{"formula": "3C-SiC (space group F-43m) with 0.926% of the C atoms replaced by Bi (4.5×10²⁰ cm⁻³)", "case": "periodic array of neutral dopants, at the undoped r2SCAN lattice, no spin-orbit coupling", "xc": "r²SCAN", "remark": "not checked against measurements", "calculated host Eg without dopants [eV]": 1.720}